orthorhombic Li2MgBr2Cl2 in Cmmm; PET-OMat-S (machine-learned potential); transverse speed of sound in a polycrystal 1.910 km/s; elastic Debye temperature 226.4 K
RhPtCu4 in P4/mmm; DFT (LDA); density of states within about 0.2 eV of the Fermi level 0.776 states/eV per atom
hexagonal Cd3BAsO3 in P6_3/mmc; DFT-PBEsol; shear modulus (Hill average) 28.38 GPa; Young's modulus (Hill average) 75.86 GPa; elastic constant C11 151.0 GPa; elastic constant C12 75.88 GPa; elastic constant C13 39.56 GPa; elastic constant C33 106.5 GPa
orthorhombic CsPbI3 in Cmcm; PET-OMat-S (machine-learned potential) (remark: without LO-TO splitting); top optical phonon 100 cm⁻¹
tetragonal Ag4NiAu in P4/mmm; DFT-r2SCAN; volume 16.1 Å³ per atom
AgAu5TaNbS8 in P-4m2; DFT-PBEsol; hole mass (harmonic mean over directions) 0.503 m_e; shear modulus (Hill average) 19.90 GPa; Young's modulus (Hill average) 51.15 GPa; elastic constant C11 68.46 GPa; elastic constant C12 37.67 GPa; elastic constant C13 17.26 GPa
monoclinic In4SSeTe4 in Pm, on the lattice of Sb4SSeTe4; HSE06+D3(BJ); theoretical band gap 0.35 eV
monoclinic K2AuCuTe2 in C2/m; TASK; mean electron mass 0.47 electron masses
orthorhombic Mg3MoP4 in Pmn2_1, +1% uniaxial strain along [100]; DFT-PBEsol (remark: without LO-TO splitting); top optical phonon 423 cm⁻¹
cubic MgNbRuIr in F-43m; DFT-PBEsol; energy of formation -0.42 eV per atom
tetragonal PdCu2Ag in P4/mmm, on the lattice of PdCu2In; vdW-DF3-opt1; mean Fermi velocity 7.392 10⁵ m/s
triclinic CdAgGaSe2S in P1; r²SCAN+SOC (remark: doubtful: it includes the strain energy of another functional's geometry); energy of formation -0.62 eV per atom
AgCd2GaO4 in I-42m; MACE-MPA-0 (machine-learned potential); elastic constant C44 29.11 GPa; Poisson's ratio (Hill average) 0.392; longitudinal speed of sound in a polycrystal 4.271 km/s; transverse speed of sound in a polycrystal 1.798 km/s; elastic Debye temperature 242.4 K
eta-AuSn4 in Ccce, -1.6% biaxial strain in the (010) plane; SevenNet-l3i5 (machine-learned potential); energy relative to the unstrained cell 1.225 meV/atom; mean in-plane stress, positive in tension -0.468 GPa
Ba2RhTaO6 in Fm-3m; DFT-PBEsol; shear modulus (Hill average) 99.93 GPa; Young's modulus (Hill average) 253.6 GPa; elastic constant C11 358.8 GPa; elastic constant C12 95.09 GPa; elastic constant C44 82.93 GPa
GaAl2N3 in Imm2, +1% biaxial strain in the (001) plane; DFT-PBEsol; lowest optical phonon at the zone centre (negative if imaginary) 214.8 cm⁻¹; mean lattice thermal conductivity at 300 K 99.21 W/(m K); mean lattice thermal conductivity at 300 K with a single isotope of each element 103.7 W/(m K)
Li5Ni in P-62m, on the lattice of Li5Pd; DFT-r2SCAN (remark: without LO-TO splitting); top optical phonon 424 cm⁻¹
tetragonal BaAgZnAs2 in I-4m2; DFT-HSE06; density of states within about 0.2 eV of the Fermi level 0.351 states/eV per atom
monoclinic Ga4PN2Sb in Pm; r²SCAN+SOC; volume 16.7 Å³ per atom
trigonal TiPtTe4 in P-3m1; rVV10; volume 27.8 Å³ per atom
tetragonal RuNi in P4/nmm; DFT-PBEsol; density of states within about 0.2 eV of the Fermi level 1.289 states/eV per atom; mean Fermi velocity 3.503 10⁵ m/s; Drude plasma energy (mean over directions) 6.951 eV; Drude plasma energy (in the basal plane) 7.388 eV; Drude plasma energy (along c) 5.983 eV; resistivity times mean free path, ρλ (mean over directions) 4.556 10⁻¹⁶ Ω m²
triclinic Te2O3F2 in P-1, +2% biaxial strain in the (001) plane, other dimensions held; HSE06+D3(BJ); theoretical smallest direct gap 4.910 eV; energy relative to the unstrained cell 2.591 meV/atom; mean in-plane stress, positive in tension 1.345 GPa
monoclinic HfTeSe in C2/m, +0.75% biaxial strain in the (100) plane; rVV10; density of states within about 0.2 eV of the Fermi level 0.102 states/eV per atom; energy relative to the unstrained cell 0.909 meV/atom; mean in-plane stress, positive in tension 0.719 GPa
trigonal Ti5WC3 in P3m1; DFT-PBEsol; shear modulus (Hill average) 75.85 GPa; Young's modulus (Hill average) 197.8 GPa; elastic constant C11 375.5 GPa; elastic constant C12 97.64 GPa; elastic constant C13 64.38 GPa; elastic constant C33 319.8 GPa
monoclinic Cs2KInI4 in P2/m; r²SCAN+rVV10; energy of formation -1.61 eV per atom
BaNiSi in P4/nmm; DFT-HSE06; volume 27.1 Å³ per atom
trigonal Sr2CaMg6Sb6 in P-31m; DFT-r2SCAN; mean electron mass 0.31 electron masses
Cs2SrMnBr6 in P-3m1; PET-OMat-S (machine-learned potential) (remark: without LO-TO splitting); top optical phonon 185 cm⁻¹
triclinic Sn5Pb3O12 in P1; r²SCAN+rVV10; mean electron mass 1.05 electron masses
tetragonal GaGe2P in I-42d; DFT-PBEsol (remark: without LO-TO splitting); top optical phonon 360 cm⁻¹
Na2InGaH4 in Amm2, +1.6% uniaxial strain along [001]; LAK; theoretical band gap 1.14 eV
triclinic CaMnBrCl5 in P1; r²SCAN+rVV10; net moment 0.38 μB per atom